DFT results

Cu(BF<sub>4</sub>)F (P-1)
functional: r2SCAN+U+rVV10
remark: without LO-TO splitting
highest phonon wavenumber at q = 0 (without LO–TO splitting): 1103 cm^-1

half-Heusler TaIrSn
functional: HSE06 hybrid DFT
volume: 19.6 Å³/atom

Li<sub>2</sub>NbMoO<sub>6</sub> (R3)
functional: r2SCAN meta-GGA
volume: 10.4 Å³/atom

AgScSe<sub>2</sub> (R3m)
functional: r2SCAN+rVV10
crystallographic density D<sub>x</sub>: 5.51 g cm⁻³
energy relative to competing phases: 25 meV per atom
atomisation energy per atom: 4.46 eV atom⁻¹
experiment: AgScSe2 (orthorhombic, AgErSe2 type, P212121): density = 5.33 g/cm³ (X-ray density)

Sr2AgSc2Ge2VO12 (Ibca)
functional: r2SCAN meta-GGA
phononic thermal conductivity κ<sub>ph</sub> parallel to the crystallographic a axis at 300 K from the BTE at the r2SCAN level: 2.77 W/(m K)
BTE-calculated b-direction phonon thermal conductivity κ<sub>ph</sub> at 300 K in r2SCAN: 2.98 W/(m K)
phonon thermal conductivity along the c axis at 300 K from r2SCAN Boltzmann transport calculations: 3.22 W/(m K)
MFP below which phonons contribute 50% of κ<sub>lat</sub> at 300 K (r²SCAN, BTE): 51.8 nm
κ<sub>L</sub> (avg., isotopically pure, 300 K, r2SCAN-BTE): 3.00 W/(m K)
relative weight of four-phonon processes in the scattering of heat-conducting phonons at 300 K (r2SCAN Boltzmann transport): 7.4 %

monoclinic F6Tl3Tm (No. 14)
functional: the Bethe-Salpeter equation (on r2SCAN's bands, from G0W0's gap)
remark: 4f levels left out
theoretical lowest dipole-allowed excitonic transition energy (using the G_0W_0 gap): 5.90 eV

Pt<sub>2</sub>SnSiSe<sub>2</sub> (R3)
functional: r2SCAN+rVV10
rigidity modulus: 71 GPa
Young's modulus: 181 GPa

Fe<sub>3</sub>Cu<sub>3</sub>Zn<sub>2</sub> (P4/mmm)
functional: r2SCAN meta-GGA
theoretical band gap: 0.00 eV